compound	space group	system	measured	theory	remark	result
In3Cu4ScO8	C2/m, no. 12	under biaxial strain of -1.6% in the (001) plane	-	PBE	-	lattice constant a 11.64 Å; lattice constant b 3.264 Å; lattice constant c 11.67 Å; density 5.834 g/cm³; mean distance to the nearest neighbour 1.926 Å; shortest distance from Sc to its first shell of neighbours 2.130 Å
Cu2AlGaO4	P-3m1	-	-	PBE	-	formation energy -1.69 eV/atom
TaWCrC	P-3m1	-	-	WC	-	density of states within about 0.2 eV of the Fermi level 0.796 states/eV per atom
Nb2SrPbO6	P4/mmm, no. 123	under biaxial strain of -1.2% in the (001) plane	-	PET-OMAD-S (machine-learned potential)	-	volume 12.9 Å³/atom
CuPt-ordered GaP0.5As0.5	-	under biaxial strain of -0.75% in the (11-20) plane	-	PBE	-	volume 22.4 Å³/atom
CdYCsN2	P-4m2, no. 115	-	-	PBEsol	-	calculated smallest direct gap 1.298 eV
ordered Sb0.5P0.5AsAl	Cm, no. 8	-	-	PET-OMat-S (machine-learned potential)	-	lowest optical phonon at the zone centre (negative if imaginary) 65.80 cm⁻¹
GeAsSe	-	two-dimensional (2D) nanosheet, -1% in-plane uniaxial strain perpendicular to the shortest lattice vector	-	PBE	-	transverse strain in the plane 0.579 %
ordered Sn0.25Si0.75O2	C2/m, no. 12	-	-	PBE	-	lowest optical phonon at the zone centre (negative if imaginary) 164.8 cm⁻¹; mean electronic relative permittivity 3.776; long-wavelength refractive index (mean over directions) 1.943
SnHf2S3Se3	-	two-dimensional (2D) nanosheet, under an in-plane biaxial strain of -1.5%	-	PBEsol	-	electron effective mass 0.35 m_e
NiSe (nickel monoselenide)	P4_2/mmc, no. 131	-	-	r2SCAN+SOC	-	mean Fermi velocity 1.567 10⁵ m/s
monoclinic tungstic oxide	P2_1/c, no. 14	-	smallest direct gap 3.5 eV (direct optical gap, photoelectrochemical)	WC	-	calculated smallest direct gap 1.379 eV
HgZnSe2	P3m1	P3m1 order with 25% unlike pairs	-	Stillinger-Weber (force field)	-	volume 25.3 Å³/atom
AlB3N3P	Imm2, no. 44	-	-	GW (G0W0 from PBE)	-	calculated smallest direct gap 3.147 eV
ReNbS2Te2	P-6m2, no. 187	at 1 GPa	-	PBE+D3(BJ)	-	change in volume -2.072 %
CoRu3	Imm2, no. 44	-	-	PET-OMat-S (machine-learned potential)	-	volume 13.0 Å³/atom
6H-SiC	P63mc	-2% biaxial strain in the (0001) plane	unstrained SiC (α (6H), P63mc): density 3.2 g/cm³; unstrained SiC (α, 6H, P63mc): a = 3.073, c = 15.07 Å	PBEsol	-	lattice constant a 3.019 Å; lattice constant c 15.18 Å; density 3.334 g/cm³; mean distance to the nearest neighbour 1.859 Å; shortest distance from Si to its first shell of neighbours 1.858 Å; longest distance from Si to its first shell of neighbours 1.888 Å
ordered Al0.5Ga0.5P	P3m1, no. 156	-	-	PBE	-	volume 20.9 Å³/atom
Ni7IrSi8	Cm, no. 8	-	-	PBEsol	-	shortest distance from Ir to its first shell of neighbours 2.345 Å; longest distance from Ir to its first shell of neighbours 2.757 Å
Si3Ge2Sn	P3m1, no. 156	under biaxial strain of +0.5% in the (0001) plane	-	PBEsol	-	volume 23.3 Å³/atom
CoPb3S4	Cmmm	-	-	PBEsol	not the ground state	formation energy -0.28 eV/atom
GeSi3	P-4m2	-3% biaxial strain in the (100) plane	-	B3LYP	-	calculated smallest direct gap 1.380 eV
SnPt2Eu2	P4/mbm, no. 127	-	-	PBE+U	-	lattice constant a 7.478 Å; lattice constant c 4.447 Å
4H-cadmium diiodide	P6_3mc, no. 186	-	-	r2SCAN+D4	doubtful: it includes the strain energy of another functional's geometry	energy relative to the R3m structure -0.95 meV/atom